DFT results

cubic GaScF6 (Fm-3m, No. 225) | DFT-PBEsol | lowest Γ-point phonon frequency excluding acoustic modes (imaginary reported as negative): -30.14 cm^-1 | mean clamped-ion dielectric constant: 2.216 | n_avg (long-wavelength limit, mean over directions): 1.489 | ne − no: 0.000
trigonal SrBaSeSO8 (P3m1, No. 156) | DFT-r2SCAN | lowest Γ-point phonon frequency excluding acoustic modes (imaginary reported as negative): -67.70 cm^-1 | mean clamped-ion dielectric constant: 2.438 | n_avg (long-wavelength limit, mean over directions): 1.561 | ne − no: -0.021